First-principles data

Task: estimate the r²SCAN+rVV10 result for neodymium- and tantalum-doped TiO2 anatase (1 Nd and 1 Ta in place of titanium in 16 formula units) (lowest arrangement found, stress-free, space group P1) (remark: not checked against measurements).
Answer: maximum deviation of oxygen from its ideal crystallographic position 0.72 Å